Simulation summary

When clinoferrosilite (FeSiO3) is calculated with r²SCAN+rVV10, the largest atomic moment is 3.46 μB, the magnetisation is 0.00 T and the lead of parallel spins over the best other order is -2.7 meV per magnetic atom.